First-principles data

RbBiF4 [R-3m] by DFT (PBEsol) → directionally averaged hole effective mass (harmonic mean) 2.717 m_0
H2CdSiO4 [Pm, no. 6] by PBE+U → directionally averaged hole effective mass (harmonic mean) 1.281 m_0
Sn4Ge2SeTe5 [P3m1], +1.5% biaxial strain in the (0001) plane by DFT (PBE) → directionally averaged hole effective mass (harmonic mean) 0.123 m_0, energy relative to the unstrained structure 2.755 meV per atom, average in-plane stress (σ_xx + σ_yy)/2 (tensile > 0) 0.998 GPa
WHfO5 [I4mm, no. 107] by r²SCAN+rVV10 (remark: doubtful) → directionally averaged hole effective mass (harmonic mean) 1.566 m_0
Ga3InTeSe3 [P3m1, no. 156], +1.2% shear, axes [1-100] and [11-20] by PBE+D3(BJ) (remark: doubtful: the gap is so narrow that the bands may be inverted) → directionally averaged hole effective mass (harmonic mean) 0.105 m_0
dibismuth triselenide [Pnma, no. 62], P = 3 GPa by DFT (PBEsol) (remark: doubtful) → directionally averaged hole effective mass (harmonic mean) 0.333 m_0 [experimental value: Bi2Se3 (R-3m) at ambient pressure: hole mass = 0.12 m_e]
Al3AsSb2 [P3m1, no. 156], -3% biaxial strain parallel to (10-10) by DFT (PBE) (remark: doubtful: the gap is so narrow that the bands may be inverted) → directionally averaged hole effective mass (harmonic mean) 0.198 m_0
SiGe5N8 [I-4, no. 82] by DFT (PBE) (remark: doubtful) → directionally averaged hole effective mass (harmonic mean) 1.492 m_0